Calculated properties

V_Ta (q = 0) in TaVRuAl (F-43m) (32-site supercell, all Δμ = 0 relative to the elemental phases) was studied in MACE-MPA-0+D3(BJ) (machine-learned potential), where its E_f equals 1.97 eV.
A neutral Pt-on-Zn antisite in PtZn2Al (P63/mmc) (32-atom cell, from the pure elements) was studied in optB88-vdW (remark: doubtful: it includes the strain energy of another functional's geometry), where its E_f equals -0.54 eV.
A neutral Te vacancy (next to 3 Bi and 3 Sb) in BiSb2Te3 (P-3m1) (48-atom cell, from the pure elements) was studied in r2SCAN+D3(BJ), where its E_f equals 1.99 eV.
Within r²SCAN, V_C (q = 0) in CrHfCN (Cm) (32-site supercell, all Δμ = 0 relative to the elemental phases) is found to have an E_f of 1.74 eV.
Within DFT-LDA, a neutral Ru vacancy in Ru2RhAl3 (P4/mmm) (24-atom cell, from the pure elements) (remark: doubtful: it includes the strain energy of another functional's geometry) is found to have an E_f of 1.56 eV.
Within MACE-MPA-0 (machine-learned potential), a neutral Th vacancy (4-fold site) in Th3N4 (R-3m) (28-atom cell, N-rich) is found to have an E_f of 5.34 eV.
Within HSE, V_Hf (q = 0) (next to 6 Hf, 1 Sc and 5 Zr) in Sc3Hf4Zr4 (P-1) (44-site supercell, all Δμ = 0 relative to the elemental phases) (remark: doubtful: it includes the strain energy of another functional's geometry) is found to have an E_f of 2.23 eV.
Within PET-MAD-S 1.6 (machine-learned potential), Te_i (q = 0) in SnGe5Te6 (Pm) (24-site supercell, all Δμ = 0 relative to the elemental phases) is found to have an E_f of 2.18 eV.
Within HSE, Al_Au (q = 0) in AuAlS2 (P2/c) (32-site supercell, all Δμ = 0 relative to the elemental phases) (remark: doubtful: it includes the strain energy of another functional's geometry) is found to have an E_f of 0.70 eV.
Within PET-OMat-S (machine-learned potential), V_In (q = 0) in Zr3Au2In (P4/mmm) (24-site supercell, all Δμ = 0 relative to the elemental phases) is found to have an E_f of 2.41 eV.
Within HSE, Mg_Al (q = 0) (site 1 of 4) in Mg3LaAl8 (P3) (36-site supercell, all Δμ = 0 relative to the elemental phases) (remark: doubtful: it includes the strain energy of another functional's geometry) is found to have an E_f of 0.27 eV.
Within r²SCAN, a neutral O vacancy (site 1 of 5) in Ni2VPO7 (Cm) (33-atom cell, from the pure elements) (remark: doubtful) is found to have an E_f of 4.48 eV.
Within vdW-DF2, v_S (q = 0) (next to 1 Hf and 2 V) in a sheet of Hf2VS4Te2 (27-site supercell, all Δμ = 0 relative to the elemental phases) (remark: doubtful: it includes the strain energy of another functional's geometry) is found to have an E_f of 1.99 eV.
A neutral Zn interstitial in Zn7SSe6 (Imm2) (28-atom cell, from the pure elements) was studied in HSE, where its E_f equals 3.21 eV.
Within DFT-LDA, Ca_La (q = 0) (site 1 of 2) in CaLa3Te4 (Cmmm) (32-site supercell, all Δμ = 0 relative to the elemental phases) is found to have an E_f of -0.20 eV.
O_i (q = 0) in magnesium molybdate (MgMoO4) (Cmcm) (36-site supercell, all Δμ = 0 relative to the elemental phases) was studied in r²SCAN, where its E_f equals 1.49 eV.
Within r²SCAN, Ta_Rh (q = 0) in Ta3Rh (Pm-3n) (Rh-rich case, periodic cell with 32 atoms) is found to have an E_f of 1.90 eV.
Within DFT-LDA, V_Rh (q = 0) in Cr2RhN (P-6m2) (36-site supercell, all Δμ = 0 relative to the elemental phases) (remark: doubtful: it includes the strain energy of another functional's geometry) is found to have an E_f of 3.63 eV.
Pd_Pt (q = 0) (site 1 of 2) in Pt4Pd5In4 (P-1) (26-site supercell, all Δμ = 0 relative to the elemental phases) was studied in optB88-vdW (remark: doubtful: it includes the strain energy of another functional's geometry), where its E_f equals -0.23 eV.
V_Ga (q = 0) (site 2 of 3) in Ga3Al3N5P (Pm) (24-site supercell, all Δμ = 0 relative to the elemental phases) was studied in MACE-MPA-0 (machine-learned potential), where its E_f equals 1.70 eV.
Sr_i (q = 0) in Sr3MgAg8 (Cm) (36-site supercell, all Δμ = 0 relative to the elemental phases) was studied in r²SCAN (remark: doubtful: a label or description may not fit the structure that was computed), where its E_f equals 1.11 eV.
A neutral Pd-on-Y antisite in Y2Pd2Ga3 (C2/m) (28-atom cell, from the pure elements) was studied in GGA-PBEsol, where its E_f equals 1.37 eV.
V_N (q = 0) (site 3 of 7) in Sc4Al3N7 (Cm) (42-site supercell, all Δμ = 0 relative to the elemental phases) was studied in HSE (remark: doubtful: it includes the strain energy of another functional's geometry), where its E_f equals 4.03 eV.
Within PET-OMat-S (machine-learned potential), V_Se (q = 0) (site 1 of 3) in Ag2MnSbSe4 (Pmn2_1) (32-site supercell, all Δμ = 0 relative to the elemental phases) is found to have an E_f of 0.65 eV.
Lu_Sc (q = 0) in a sheet of LuScS2Br2 (36-site supercell, all Δμ = 0 relative to the elemental phases) was studied in HSE (remark: doubtful: it includes the strain energy of another functional's geometry), where its E_f equals -0.37 eV.
V_Co (q = 0) in MnRuCoSi (F-43m) (32-site supercell, all Δμ = 0 relative to the elemental phases) was studied in SevenNet-l3i5 (machine-learned potential), where its E_f equals 1.16 eV.
Within SevenNet-l3i5 (machine-learned potential), Ge_i (q = 0) in GeNb2SiSb2 (P-4m2) (24-site supercell, all Δμ = 0 relative to the elemental phases) is found to have an E_f of 2.83 eV.
V_Zn (q = 0) in LaIrZn (Pnma) (24-site supercell, all Δμ = 0 relative to the elemental phases) was studied in SevenNet-l3i5 (machine-learned potential), where its E_f equals 1.26 eV.
Within SevenNet-0 (machine-learned potential), V_Zn (q = 0) in Sc3ZnO (Pm-3m) (40-site supercell, all Δμ = 0 relative to the elemental phases) is found to have an E_f of 1.63 eV.
Within HSE, a neutral Te vacancy in Pt2Te3 (R-3c) (30-atom cell, Te-rich) (remark: doubtful: it includes the strain energy of another functional's geometry) is found to have an E_f of 1.57 eV.
A neutral Ba interstitial in Ba6PtS5 (C2/m) (36-atom cell, from the pure elements) was studied in r2SCAN+rVV10 (remark: doubtful: it includes the strain energy of another functional's geometry), where its E_f equals 2.76 eV.
Within mBEEF, V_O (q = 0) (site 1 of 3) in InWO4F (C2/m) (42-site supercell, all Δμ = 0 relative to the elemental phases) (remark: doubtful: it includes the strain energy of another functional's geometry) is found to have an E_f of 4.86 eV.